Simulation summary

compound & system & functional & remark & IP [eV] \\
\hline
O3Br & sheet & r2SCAN+D3(BJ) & - & 8.49 \\
PtZrS2Se2 & 2D form & PBEsol & doubtful & 5.84 \\
Mo2W2S5Se3 & 2D form, uniaxially strained in-plane by +2.4%, normal to a shortest lattice vector & optB88-vdW & doubtful & 5.32 \\
zirconium nitride bromide (ZrNBr) & 2D form & HSE06@PBE & - & 6.89 \\
BiSbS3 & 2D form & LDA & - & 6.01 \\
lead monoxide (PbO) & 2D form, uniaxially strained in-plane by +6%, normal to a shortest lattice vector, remaining dimensions unchanged & LDA & - & 4.92 \\
Sn2ZrS6 & 2D form, isotropic in-plane strain of -1% & PBE & - & 6.58 \\
GeBi2Te4 & 2D form & PBEsol & doubtful & 4.67 \\
MoSe2 & sheet & SCAN & - & 5.55 \\
Sn2ZrHfSe8 & 2D form, uniaxial strain of +2.4% parallel to the shortest primitive vector, no Poisson relaxation & HSE06 & - & 6.44 \\
InSe & sheet & PBE & - & 5.44 \\
AlOCl & sheet & PBEsol & - & 7.84 \\
ordered Hf0.5Zr0.5S2 & 2D form, isotropic in-plane strain of -3% & r2SCAN & - & 6.52 \\
PtSn2S2Se4 & 2D form & PBE & - & 5.94 \\
In2PBr & 2D form, isotropic in-plane strain of -1.2% & HSE06@PBE & doubtful: the k-points may have missed a band edge, or a crossing of bands & 5.66 \\
ScSbSeTe2 & sheet & rSCAN & doubtful & 4.52 \\